## ordered AlSb0.5As0.5(001) surface (P-4m2, No. 115), terminated by a half-occupied layer of Al, with Sb beneath, from the bulk band edges
hybrid DFT (HSE06) results
EA: 4.07 eV

## AsBa2NZn(001) surface (P2_1/m, No. 11), Ba-terminated, with As beneath, from the bulk band edges
hybrid DFT (HSE06) results
EA: 1.30 eV